Computed values

At the r²SCAN+rVV10 level, anatase TiO₂ (100) (bulk I41/amd, free-standing slab, 8 cation layers) ((2×1) cell, 2 NH₃(ads)/72 Å² on each side) (remark: not checked against measurements; sensitive to the arrangement of H; the k-mesh can miss a band edge) shows an E_ea relative to the bulk conduction-band edge (mean of both sides) of 3.60 eV.